First-principles data

Cu2ZrSe3 (C2/m) | DFT-r2SCAN (remark: without LO-TO splitting) | top zone-centre optical mode 272 1/cm
CuNiV4O12 (C2) | r²SCAN+U (remark: without LO-TO splitting) | top zone-centre optical mode 972 1/cm
rhodium diarsenide (P21/c) | DFT-r2SCAN (remark: without LO-TO splitting) | top zone-centre optical mode 295 1/cm
thallium antimony telluride (R-3m) | r²SCAN+rVV10 (remark: without LO-TO splitting) | top zone-centre optical mode 136 1/cm
InAlSb2 (P-4m2) | r²SCAN+rVV10 (remark: without LO-TO splitting) | top zone-centre optical mode 314 1/cm
nickel ditelluride (Pa-3) | DFT-r2SCAN (remark: without LO-TO splitting) | top zone-centre optical mode 176 1/cm
Rb2NbCl6 (I4/mmm) | r²SCAN+rVV10 (remark: has imaginary modes; without LO-TO splitting) | top zone-centre optical mode 343 1/cm
WMoO4 (Cmmm) | r²SCAN+U (remark: without LO-TO splitting) | top zone-centre optical mode 772 1/cm